First-principles data

We ran HISS on the Mo interstitial (Mo_i) in monoclinic hafnium oxide (P21/c, No. 14) (net spin 1 μB at charge +3 and 2 μB at charge +2, in a metastable form at charge +2) (remark: a lower electronic state was found; the host also self-traps holes; from an extrapolated curve; such barriers missed their lab check, and real ones can be far lower) and found that its classical hole trapping barrier from configuration-coordinate potential energy curves, defect charge +2 before capture is 2.24 eV.

We ran LAK + Boltzmann transport on atomically smooth, adsorbate-free Al-terminated Al5Mo(10-11) in the R-3c structure (cut with its top layer 0.32 Å above the next (Al) layer, termination variant 1, primitive surface cell) (remark: the same calculation in r2SCAN missed its lab check on pure metals) and found that its 1 − p, with p the Fuchs specularity parameter (0 for specular reflection) is 0.894, its surface-scattering contribution to the resistivity–thickness product per surface, thick-film limit, averaged over current directions is 36.78 μΩ cm nm, its excess resistivity × film thickness per surface, thick-film limit, for current flow along [1-210] is 34.08 μΩ cm nm, its excess resistivity × film thickness per surface, thick-film limit, for current flow along [10-1-2] is 39.46 μΩ cm nm, its 1 - p, unrelaxed (0 for a specular surface) is 0.794 and its surface-scattering contribution to the resistivity–thickness product per surface, thick-film limit, for fully diffuse scattering (p = 0) is 41.14 μΩ cm nm.

When the reaction O(surface) + Cl2(g) → 2 Cl(surface) + 1/2 O2(g) on initially bare rutile TiO2(110), after replacing 2.6 O per nm² by 2 Cl each (1.15 nm² cell) is calculated with RPBE//r2SCAN+rVV10 (remark: not checked against measurements; a rebuilt layer, which a real surface needn't reach; sensitive to the slab's thickness), the mean energy of reaction for building up this coverage from zero is 0.28 eV.

We ran scalar-relativistic r2SCAN on a free pair of neutral argon and gold atoms (lowest electronic state found, positive if the Au end is positive) and found that its μ(R = 0.3 Å) is 3.88 D, its μ(R = 0.35 Å) is 3.87 D, its μ(R = 0.4 Å) is 3.76 D, its μ(R = 0.45 Å) is 2.79 D, its μ(R = 0.5 Å) is 0.01 D and its μ(R = 0.6 Å) is -1.06 D.